## Cd1 Mg7 S6 Se2 (P3m1), +1% (0001) biaxial strain
DFT (PBEsol) results
volume: 23.9 Å³ per atom

## Ba-Co-Cu compound BaCo$_3$Cu$_2$ (P6/mmm)
DFT (PBEsol) results
elastic constant C13: 73.39 GPa
elastic constant C33: 201.4 GPa
elastic constant C44: 50.56 GPa
largest spin moment on one atom: 1.468 μB
Poisson's ratio (Hill average): 0.329
longitudinal speed of sound in a polycrystal: 4.572 km/s

## strontium fluorotitanate (Fm$\bar{3}$m)
HSE06 hybrid DFT results
remark: doubtful: it includes the strain energy of another functional's geometry
energy of formation: -3.84 eV per atom

## Cu-Zn-Al compound Cu$_5$Zn$_2$Al (I4/mmm)
MACE-MPA-0 (machine-learned potential) results
shear modulus (Hill average): 39.69 GPa
Young's modulus (Hill average): 107.0 GPa
elastic constant C11: 141.5 GPa
elastic constant C12: 100.2 GPa
elastic constant C13: 110.9 GPa
elastic constant C33: 131.1 GPa

## Hf-Fe-Pt compound Hf$_4$Fe$_3$Pt (P4/mmm)
HSE06 hybrid DFT results
energy of formation: -0.15 eV per atom

## Ni-Rh-Pd-Ga compound NiRhPdGa (F$\bar{4}$3m)
r2SCAN meta-GGA results
density: 10.58 g/cm³
mean distance to the nearest neighbour: 2.582 Å
lattice constant a: 5.963 Å
mean distance from the Ni site to its 8 nearest neighbours: 2.582 Å

## Br4 Cs2 I2 Ta1 (I4/mmm)
r2SCAN-L results
remark: doubtful: it includes the strain energy of another functional's geometry
energy of formation: -1.48 eV per atom

## Be1 Cd1 Ge1 P4 Sn1 (I$\bar{4}$)
r2SCAN meta-GGA results
volume: 21.3 Å³ per atom

## hafnium tungsten nitride (HfW$_2$N) (P4/nmm), fixed HfTa$_2$N cell
DFT (PBEsol) results
density of states within about 0.2 eV of the Fermi level: 0.557 states/eV per atom
shear modulus (Hill average): 111.3 GPa
Young's modulus (Hill average): 282.8 GPa
elastic constant C11: 359.2 GPa
elastic constant C12: 116.3 GPa
elastic constant C13: 132.8 GPa

## magnesium cadmium mercury sulfide (MgCd$_2$HgS$_4$) (P3m1)
HSE06 hybrid DFT results
theoretical band gap: 1.84 eV

## barium nickel oxide (Ba$_6$Ni$_5$O$_{15}$) (R32)
HSE06 hybrid DFT results
theoretical band gap: 2.41 eV

## La2NiSb (Pnma)
HSE06 hybrid DFT results
theoretical band gap: 0.00 eV